{"formula": "tetragonal zirconium monosulfide (ZrS)", "sg": "#129", "case": "(110) facet, top layer ZrS, then ZrS", "xc": "DFT-r2SCAN", "directionally averaged tensile surface stress [N/m]": 2.9}
{"formula": "cubic ThMg2 intermetallic", "sg": "#227", "case": "(110) facet, top layer a half-occupied layer of Mg, then ThMg", "xc": "DFT-r2SCAN", "directionally averaged tensile surface stress [N/m]": 0.5}
{"formula": "tetragonal hafnium germanide Hf3Ge (001)", "sg": "#86", "case": "top layer Ge (out of HfGe), then Hf (out of HfGe), Hf, 2 Hf, Hf and HfGe", "xc": "DFT-r2SCAN", "directionally averaged tensile surface stress [N/m]": 2.0}
{"formula": "monoclinic La2Fe2Si2C (20-1)", "sg": "#12", "case": "top layer Si, then Fe", "xc": "DFT-r2SCAN", "directionally averaged tensile surface stress [N/m]": 0.1}